rhombohedral Mg2TeCl2 (No. 166) / sX-LDA / calculated widest DOS gap near the Fermi level E_F 1.506 eV / calculated HOMO-LUMO gap 1.506 eV